DFT results

Within r²SCAN+rVV10, the reaction Cu(Me2amd)* + Cl* → Cu vacancy + CuCl(Me2amd)(g) (Me2amd = N,N'-dimethylacetamidinate) at a top Cu atom (originally bonded to 4 Cl) on CuCl2(001) (1.67 nm² cell) (remark: not checked against measurements; a ligand is more a radical than an anion; a lower magnetic state may exist) is found to have an E_des(etch product) of 2.22 eV.
The reaction CuCl(NH3)2* + H* (on O) → Cu vacancy holding 1 H + CuCl(NH3)2(g) at a top Cu atom (originally bonded to 1 O) on clean Cu₂O(111) surface (1.24 nm² supercell) was studied in HSE06-D3(BJ)//r²SCAN+rVV10 (remark: not checked against measurements; a state may be metastable; another spin state is close in energy; its electronic state is in doubt), where its E_des(etch product) equals 3.40 eV.